Simulation summary

According to DFT (PBEsol), a substitutional N atom in diamond cubic Si (q = 0, 1 unpaired e⁻, off-site N) (remark: from a small supercell, whose images affect the defect strongly) has an interatomic distance from N to each of its 3 nearest Si among the neighbours of N and of its original site of 1.86 angstrom and a 4th shortest N···Si contact distance among Si atoms adjacent to N or to its initial position of 3.02 angstrom.